Calculated properties

According to PBE+U, GdFe₂BC (Cmcm) has a lattice constant a of 3.551 Å, a cell parameter along the b axis of 10.00 Å and a c lattice constant of 6.677 Å.

According to PBE, SrFeNO2 (P4/mmm) (-2% biaxial strain in the (001) plane) has an electronic DOS in a window of about ±0.2 eV centered on the Fermi energy of 0.449 states/eV per atom, a spin polarization near the Fermi level of 2.09 %, a largest on-site spin moment of 2.104 μB, a strain energy E_s of 8.488 meV/atom and an average in-plane stress (σ_xx + σ_yy)/2 (tensile > 0) of -5.832 GPa.

At the SevenNet-l3i5+D3(BJ) (machine-learned potential) level, LaLuNb₂O₈ (I4̄) shows an atomic volume of 13.0 Å³/atom.

According to r2SCAN, Sr₂RuO₂S₂ (Imm2) (+2% biaxial strain in the (001) plane, other dimensions held) has a nearest-neighbor distance averaged over all atoms of 2.332 Å, a shortest bond length from S to its first coordination sphere of 2.406 Å and a longest S bond length in the first coordination shell of 3.381 Å.

According to LDA, In₆AlSb₇ (I4̄m2) has a formation energy from the elements of -0.08 eV per atom.

According to PBE, GaPt₇ (Fm3̄m) (remark: doubtful: it includes the strain energy of another functional's geometry) has a formation energy from the elements of -0.19 eV per atom.

According to PBEsol, CoTiAl (F4̄3m) has a formation energy from the elements of 0.43 eV per atom.

At the Stillinger-Weber (force field) level, CdHgSSe (R3m) (+2.4% uniaxial strain along [0001]) shows a strain energy E_s of 3.841 meV/atom and a tension-positive uniaxial stress of 1.957 GPa.